Computed values

- AlIn<sub>3</sub>P<sub>2</sub>O<sub>10</sub> (P1): SevenNet-l3i5+D3(BJ) (machine-learned potential) (remark: doubtful: the cell and its end members may not have kept one structure) mixing energy relative to In<sub>2</sub>PO<sub>5</sub> and Al<sub>2</sub>PO<sub>5</sub> in the P-1 structure 11.04 meV/atom